Computed values

1. NbTe5 [Cmcm]: rev-vdW-DF2 net spin moment 0.00 μB per atom
2. Li3SbO4 [P2/c]: r2SCAN meta-GGA net spin moment 0.00 μB per atom
3. PbGa2O4 [Ama2]: r2SCAN meta-GGA net spin moment 0.00 μB per atom
4. Ag3Zr2F14 [C2/m]: r2SCAN meta-GGA net spin moment 0.00 μB per atom
5. FeAl2Si2 [C2/m]: r2SCAN meta-GGA net spin moment 0.00 μB per atom
6. Hf4Co2In4Sn [P2/m]: r2SCAN meta-GGA net spin moment 0.00 μB per atom
7. NaCaPO4 [Cmcm]: r2SCAN meta-GGA net spin moment 0.00 μB per atom
8. MgAl [P4/mmm]: r2SCAN meta-GGA net spin moment 0.00 μB per atom